Formula & System & Theory & Remark & Result \\
\hline
densified glassy SiO$_2$ & one Ne atom, bottleneck of one cell, ring = 7 Si + 7 O, d(bottleneck center–nearest atom) = 2.06 Å in the unperturbed host, guest–host d$_{min}$ = 2.30 Å for Ne···O & r²SCAN+rVV10 & not checked against measurements; the glass is a bond-switching model & permeation energy barrier ΔE$_{perm}$ (top of the easiest pathway through the glass, with the free gas as zero) 0.84 eV; diffusion energy barrier ΔE$_{diff}$ (top of the easiest pathway through the glass, with the lowest-energy site as zero) 0.98 eV; zero-point contribution to the permeation barrier 0.04 eV \\
BPSG oxide with atomic ratios B/Si = 3/14 and P/Si = 2/14 (simulation cell Si$_{28}$B$_6$P$_4$O$_{75}$) & one N2 molecule, bottleneck of a single cell, ring of 5 Si + 2 B + 7 O, center 1.97 Å from nearest unperturbed host atom, min. contact N–B 2.59 Å & r²SCAN on r²SCAN+rVV10 geometries & not checked against measurements; the glass is a bond-switching model & permeation energy barrier ΔE$_{perm}$ (top of the easiest pathway through the glass, with the free gas as zero) 1.30 eV; diffusion energy barrier ΔE$_{diff}$ (top of the easiest pathway through the glass, with the lowest-energy site as zero) 1.25 eV \\